Simulation summary

α-cristobalite SiO2(101) with 4.9 Q3 silanols (single Si-OH) per nm², reaction O-H* + CrCp2 → O-Cr(C5H5)* + CpH (first ligand exchange), 1.63 nm² cell | r2SCAN+rVV10 | ZPE(TS) − ZPE(adsorbed state) -0.04 eV | zero-point correction to E_TS, with the separated reactants as the zero of energy -0.02 eV | zero-point correction to E_ads before reaction 0.02 eV | zero-point vibrational contribution to the energy of reaction, from isolated reactants to isolated products -0.05 eV